Formula & System & Theory & Remark & C_Q (e²qQ/h) of ⁷¹Ga [MHz] & EFG tensor asymmetry \\
\hline
amorphous InGaZnO4 generated with a cooling rate of 270 K/ps & Ga atom (bonded to 4 O at 1.83 to 1.87 Å), defect-free, melt-quenched sample 3 & r2SCAN & such values missed their lab check; a learned potential made the glass; the sign means little, as η is near 1 & -15.5 & 0.95 \\